Compound & System & Theory & Remark & Thermochemical threshold energy at 0 K [eV] \\
\hline
gas-phase ion-pair formation e⁻ + MeCpH → MeCp⁺ + H⁻ + e⁻ & parent molecule: 1-methylcyclopentadiene & PBE0-D3(BJ)//ωB97X-D3(BJ) & not checked against measurements; a ground state's spin is unsure & 10.58 \\